Calculated properties

Calculations on C24H30Cl2N2O6 (P-1) with r²SCAN+rVV10 yield a hole effective mass along a direction 3° from [111] of 11 m_0, an effective hole mass along a direction 31° from the a axis of 14 m_0 and a hole effective mass along a direction 27° from [1−10] of 21 m_0. Calculations on Ca2Rh4SbAs3 (P-4m2) with r2SCAN yield a reflectivity at 450 nm of 39 %, a reflectivity at 550 nm of 48 %, a reflectivity at 633 nm of 55 % and a reflectivity at 650 nm of 57 %. Calculations on Cs3Te2S (P-62m) with r²SCAN+rVV10 shifted to the HSE06 gap yield a refractive index at 589 nm (E ⊥ c) of 1.93 and an index of refraction along c at a wavelength of 589 nm of 2.50. Calculations on ScZrMnCo3 (R3m) with r2SCAN yield an unscreened Drude ħω_p of 3.33 eV, a lowest plasmon energy ħω_pl of 9.57 eV, a plasmonic quality factor −ε_1/ε_2 at 633 nm of 0.00, a solar absorptivity of the opaque material of 39 %, a light transmittance τ_v of a 10 nm layer of 17 % and a hyperbolic bandwidth of 0.00 eV. Calculations on C12H19Ga (P-1) with r²SCAN+rVV10 yield a bulk modulus of 10 GPa. Calculations on Pd5Au2Al (I4/mmm) with r2SCAN yield an electronic density of states at the Fermi level N(E_F) of 0.76 per eV per atom. Calculations on BaMn3(CO3)4 (R32) with r²SCAN+U yield an electric field gradient V_zz at Ba of -10.1 ×10²¹ V/m², an EFG asymmetry (Ba) of 0.00, an absolute value of the nuclear quadrupole coupling constant of barium of 57.5 MHz, a highest nuclear quadrupole resonance frequency of barium of 28.8 MHz, an electric field gradient V_zz at Mn of 1.22 ×10²¹ V/m² and an EFG asymmetry (Mn) of 0.16. Calculations on TlHgUBr6 (P-31c) with r²SCAN+U yield a per-atom electron population of the occupied Tl(6s) states of 2.0, a Tl 6s-band center vs. VBM (occupied states) of -4.24 eV, a per-atom electron population of the occupied Tl(6p) states of 0.7, a per-atom electron population of the occupied Hg(5d) states of 10, a Hg 5d-band center vs. VBM (occupied states) of -4.29 eV and a per-atom electron population of the occupied U(6d) states of 2.5. With r²SCAN+rVV10 shifted to the HSE06 gap, we obtain for Cs3OCl (Pnma) an a-axis refractive index at 589 nm of 1.85, a refractive index for 589 nm light polarised parallel to the b-axis of 1.85 and an index of refraction along c at a wavelength of 589 nm of 1.88. With r2SCAN, we obtain for NaAcPdO3 (Immm) a volume of 14 Å³/atom. With HSE06, we obtain for NiPdUO6 (P4_2nm) a calculated minimum direct band gap of 2.44 eV and a calculated band gap with SOC of 2.29 eV. Calculations on RbCu2VS4 (Ama2) with r2SCAN yield an electric field gradient V_zz at Rb of -1.52 ×10²¹ V/m², an EFG asymmetry (Rb) of 0.35, an absolute value of the nuclear quadrupole coupling constant of rubidium of 4.90 MHz, a highest nuclear quadrupole resonance frequency of rubidium of 2.50 MHz, an electric field gradient V_zz at V of -0.55 ×10²¹ V/m² and an EFG asymmetry (V) of 0.31.